Computed values

When MnFe2F8(110) [No. 121] (film 10.0 angstroms in thickness) is calculated with PBEsol (remark: not the ground state; doubtful: the result may have an error that comes from the set-up or the analysis), the maximum atom-resolved spin moment is 4.323 μ_B. When CdGeO3 perovskite(100) (film 10.6 angstroms in thickness) is calculated with LDA, the ionization potential is 6.24 eV. When YNi2Zn [Pmma] is calculated with r2SCAN, the density of states within about 0.2 eV of the Fermi energy is 0.676 states/eV per atom. When KAuCl2(11-20) [No. 194] (film 9.9 angstroms in thickness) is calculated with WC, the electron affinity χ is 2.13 eV. When K2CdGeSe2S2 [C2] is calculated with PBEsol, the formation energy per atom is -0.83 eV/atom. We ran rVV10 on a sheet of SnS2 [R-3m] (1 layer) and found that its directionally averaged hole effective mass (harmonic mean) is 0.486 m_0. We ran r²SCAN+D3(BJ) on LiCdPSe4(100) [No. 82] (film 9.3 angstroms in thickness) and found that its computed bandgap is 2.27 eV. We ran MACE-MPA-0 (machine-learned potential) on Ru2PN3 [No. 6] and found that its formation energy per atom is 0.21 eV/atom. We ran GAM on Ba2BiAs5 [No. 8] and found that its density of states within about 0.4 eV of the Fermi energy is 0.159 states/eV per atom. When nickel-site palladium (Pd_Ni) in Mn4NiAuN2 [No. 187] (1 of 4 replaced) is calculated with PBEsol, the density of states within about 0.4 eV of the Fermi energy is 0.676 states/eV per atom, the spin polarization around the Fermi energy is -21.97 %, the total spin moment per cell is 39.98 μ_B and the maximum atom-resolved spin moment is 2.378 μ_B. We ran r2SCAN on In substituting for Zn in La5Zn2Sn [I4/mcm] (1 in 8) and found that its energy of substitution is -0.71 eV. We ran r2SCAN on CsTlTe(11-20) [No. 156] (film 12.4 angstroms in thickness) and found that its surface formation energy is 0.13 J m-2. We ran HSE06 on In6Al4P7NAs2 [No. 6] and found that its computed bandgap is 0.49 eV. When ZrVSe4 [No. 10] is calculated with r2SCAN, the density of states within about 0.4 eV of the Fermi energy is 0.433 states/eV per atom, the spin polarization around the Fermi energy is 70.04 % and the maximum atom-resolved spin moment is 1.455 μ_B. When a neutral chromium monovacancy (V_Cr) (site 2 of 2) in CaCr2HfO6 [No. 146] (40 atoms per supercell, pure elements as reference) is calculated with r2SCAN (remark: doubtful), the formation enthalpy is 5.77 eV. We ran r2SCAN on a neutral oxygen monovacancy (V_O) (site 2 of 4) in Ba4Nb3O10 [No. 139] (34-atom host supercell) and found that its mean radial shift ⟨Δr⟩ of the defect's first neighbours (negative if inward) is 0.030 Å and its maximum host-atom displacement is 0.036 Å.